Formula, Symmetry, System, Method, Remark, Result
PbRhNb, F-43m, -, DFT (r2SCAN), -, crystal density 10.95 g/cc; ⟨dNN⟩ 2.708 Å; unit-cell parameter a 6.253 Å; average distance from the Pb site to its 4 nearest neighbors 2.708 Å
AgSO4, P-1, "(010) biaxial strain, ε = -1.5%", PET-OMAD-S (machine-learned potential), -, mean atomic volume 13.8 Å3/atom
Ca5SrO6, C2/m, -, EV93, doubtful, conduction-band effective mass 0.60 m0
MgScIrRh, F-43m, -, DFT (PBEsol), -, average DOS within approximately ±0.2 eV of the Fermi level 0.421 states/eV per atom; Fermi velocity averaged over the Fermi surface 7.490 10⁵ m/s; VRH shear modulus G 72.68 GPa; Young's modulus E in the Hill approximation 188.7 GPa; elastic stiffness constant C11 235.8 GPa; elastic stiffness constant C12 115.4 GPa